Computed values

formula  system  functional  result
transition state for the gas-phase ligand-exchange reaction CrO₂Cl₂ + SiH(CH₃)₃ → CrH(O)₂Cl + SiCl(CH₃)₃  singlet path  ωB97X-D3(BJ)  d(Si–Cl) of the forming bond 2.46 angstrom; Mayer bond order between the bond-forming Si and Cl atoms 0.49
the gas-phase ligand exchange RhCl3 + Si(CH3)3(N(CH3)2) → Rh(N(CH3)2)Cl2 + SiCl(CH3)3  -  ωB97X-D3(BJ)  new Si–Cl bond length in the second product 2.08 angstrom; Mayer bond order of the second product's new silicon–chlorine bond 1.09; Hirshfeld charge of the silicon atom in the second product 0.39 e